Calculated properties

[DFT (r2SCAN)] K4PbO3 in P21: theoretical density = 3.98 g/cm3, energy relative to competing phases = 55 meV per atom, cohesive energy = 3.15 eV/atom